First-principles data

Q: What does DD-PBE0 on HSE06 geometries give for As on Si's site next to Si on C's site in 4H-SiC [P63mc] (4H polytype, charge 0, spin 1/2, on the hexagonal site of C and the quasi-cubic site of Si, about Cs symmetry, nucleus: C with 4 Si at 1.89 Å, 3.56 Å from the atom with the most spin, mean of 2 alike) (remark: this charge is never the stable one)?
A: The isotropic ¹³C hyperfine coupling constant is 27.8 MHz, the ¹³C anisotropic hyperfine parameter b (A∥ = a + 2b) is 0.19 MHz and the net spin within the atom's Voronoi cell is 0.006 electrons.

Task: estimate the DD-PBE0 on HSE06 geometries result for a nearest-neighbor Sn_{C}–Mg_{C} pair in carbon (C) [Fd3̄m] (charge +2, spin 1, about C3v symmetry, nucleus: C with 4 C at 1.50 to 1.55 Å, 1.5 Å from the atom with the most spin, mean of 3 alike) (remark: probably depends on the cell's size).
Answer: isotropic ¹³C hyperfine coupling constant -4.16 MHz, ¹³C anisotropic hyperfine parameter b (A∥ = a + 2b) 0.72 MHz and net spin within the atom's Voronoi cell 0.004 electrons